When the reaction WO2(OH)(g) + e⁻ → WO(OH)⁺(g) + O(g) + 2e⁻ is calculated with ωB97M-V//ωB97X-D3(BJ) (remark: not checked against measurements), the minimum energy thermochemically required for the reaction at 0 K is 15.19 eV.